First-principles data

* 4H-SiC in P63mc, Au on Si's site, 4H polytype, hexagonal (h) Si site, charge -1, 2 unpaired electrons, no free-carrier scattering, averaged over directions: HSE06 (partly with r2SCAN force constants) + T-matrix and Boltzmann transport (remark: the same calculation in r2SCAN missed its lab check on dopants that give free carriers; the defect's scattering is probably a little low; leaves out scattering by the defect's spin or reorientation; rough, as it's largely extrapolated to long waves; from a small supercell, whose images affect the defect strongly; the force constants are rough) kL (300 K, defect conc. 1e21 cm⁻³) 25.5 W m-1 K-1